In on Ga's site next to Mg on Ga's site in beta-Ga2O3 (C2/m) (charge 0, spin 1/2, on the Ga site with 6 O at a mean 2.00 Å and the Ga site with 6 O at a mean 2.00 Å, about C1 symmetry, nucleus: Ga with 4 O at 1.81 to 1.91 Å, 1.91 Å from the atom with the most spin) was studied in DD-PBE0 on HSE06 geometries (remark: the isotropic part lacks core polarization), where its isotropic hf interaction constant a of ⁶⁹Ga equals -77.1 MHz and its axial hyperfine coupling constant b of ⁶⁹Ga (with A∥ = a + 2b) equals 2.25 MHz.
A pair made of substitutional B on the Ga site and substitutional Mg on the Ga site (BGa–MgGa) in wurtzite gallium nitride (P6₃mc) (charge 0, spin 1/2, about C1 symmetry, nucleus: Ga with 4 N at 1.92 to 1.94 Å, 1.93 Å from the atom with the most spin) was studied in r2SCAN on HSE06 geometries (remark: the isotropic part lacks core polarization; in a test radical the isotropic part was over 25% off the all-electron value), where its isotropic hf interaction constant a of ⁶⁹Ga equals -108 MHz and its axial hyperfine coupling constant b of ⁶⁹Ga (with A∥ = a + 2b) equals -0.82 MHz.
Within PBEsol on HSE06 geometries, a pair made of substitutional B on the Ga site and the H interstitial (B_Ga–Hᵢ) in zinc-blende gallium arsenide (charge 0, spin 1/2, about C3v symmetry, nucleus: Ga with 4 As at 2.45 Å, 6.59 Å from the atom with the most spin, mean of 3 alike) (remark: the isotropic part lacks core polarization) is found to have an isotropic hf interaction constant a of ⁶⁹Ga of 29.7 MHz and an axial hyperfine coupling constant b of ⁶⁹Ga (with A∥ = a + 2b) of 1.24 MHz.
Substitutional Au on the Ga site (AuGa) in zinc-blende gallium phosphide (charge +1, spin 3/2, about Td symmetry, nucleus: Ga with 4 P at 2.36 Å, 9.44 Å from the atom with the most spin, mean of 4 alike) was studied in r2SCAN on HSE06 geometries (remark: the ground state is unsure; the isotropic part lacks core polarization; in a test radical the isotropic part was over 25% off the all-electron value), where its isotropic hf interaction constant a of ⁶⁹Ga equals -1.39 MHz and its axial hyperfine coupling constant b of ⁶⁹Ga (with A∥ = a + 2b) equals 0.03 MHz.